amorphous HfO2 with 6.7×10¹⁴ OH/cm², reaction C4H9S* + H* → BuSH at a full inhibitor layer of butanethiol (bound by BuSH + OH* → C4H9S* + H2O; 3.3 per nm²), 1.19 nm² cell by transition-state theory on rev-vdW-DF2//r2SCAN+rVV10 (remark: r2SCAN+rVV10 missed its lab check on layers' densities and losses; one patch of a glass that a learned potential made) -> E_a(forward, 250 °C) in the Arrhenius rate law 0.77 eV, log10 of the first-order rate constant of the forward reaction in s⁻¹ at 250 °C 5.3, log10 of the reverse rate constant in s⁻¹ at 250 °C 12.7, Arrhenius activation energy for desorption of the gaseous product at 250 °C 1.25 eV, 250 °C desorption rate constant of the gaseous product, as log10(k/s⁻¹) 5.7
amorphous SiO2 with 4.1×10¹⁴ OH/cm², reaction C3H9OSi* + H* → C3H10OSi at a full inhibitor layer of hexamethyldisilazane (bound by SiMe3(NHSiMe3) + H* → SiC3H9* + SiC3H11N; 2.8 per nm²), 1.45 nm² cell by transition-state theory on r2SCAN+rVV10 (remark: this method missed its lab check on layers' densities and losses; a lower path may exist; an unconfirmed saddle; one patch of a glass that a learned potential made; the slab has a lower form; with estimated vibrations) -> E_a(forward, 250 °C) in the Arrhenius rate law 1.53 eV, base-10 logarithm of the forward frequency factor in s⁻¹ at 250 °C 13.5, log10 of the first-order rate constant of the forward reaction in s⁻¹ at 250 °C -1.3, log10 of the reverse rate constant in s⁻¹ at 250 °C 11.4